First-principles data

r2SCAN+rVV10 run on TlSbP2Se6 (P2_1, No. 4) finished: mh* normal to the bc plane = 1.1 m₀, mh* (∥ b) = 1.4 m₀, effective mass of holes in the c direction = 3.0 m₀
r²SCAN run on Bi12NbO20 (I23, No. 197) finished: mean atoms-in-molecules (AIM) charge on Bi = 1.84 e, mean atoms-in-molecules (AIM) charge on Nb = 2.63 e, mean atoms-in-molecules (AIM) charge on O = -1.23 e
r²SCAN run on MgIr6P4 (P-6m2, No. 187) finished: E_f = -0.48 eV/atom
r²SCAN run on Al2WO6 (P-31m) finished: effective mass of conduction electrons within the a–b plane = 2.0 m₀, electron effective mass along c = 3.3 m₀
r2SCAN+U+rVV10 run on Mn2BrF3 (P-3m1, No. 164) finished: E_f = -2.43 eV/atom
r2SCAN+U run on AcRhPuO6 (P312, No. 149) finished: m(Rh) = -0.20 Bohr magnetons, m(Pu) = 2.46 Bohr magnetons, m(O) = -0.10 Bohr magnetons
r²SCAN run on SrPdAu (Imma, No. 74) finished: colour parameter L* = 81, colour parameter a* = -1, b* = 5, chroma in the CIE L*a*b* colour space = 5
r2SCAN+U+rVV10 run on In2VBr5 (Fmm2, No. 42) finished: electron effective mass m* = 34.00 m₀